Simulation summary

V_S–N complex near the a-Al2O3/1L-MoS2 interface, 1.5 Å from interface 1 in monolayer MoS2 by r2SCAN+rVV10 (remark: one site in one model; the same calculation in HSE06 missed its lab check) -> trap level Et(+1/0) measured from EV of the MoS2 monolayer 0.12 eV, trap level Et(0/-1) measured from EV of the MoS2 monolayer 0.65 eV
S replacing O near the interface of amorphous HfO2 on a single MoS2 layer, site in the amorphous HfO2 film, 1.4 Å off interface 2, CN = 3 (Hf) by TASK (remark: one site in one model; one charge is only metastable; the glass itself may hold the carrier; includes a wider rearrangement of the stack; not converged with the cell's size; an unsure charge correction; its depth differs with its charge; the same calculation in HSE06 missed its lab check) -> trap level Et(+6/+4) measured from EV of the MoS2 monolayer -0.19 eV, trap level Et(+5/+4) measured from EV of the MoS2 monolayer -0.67 eV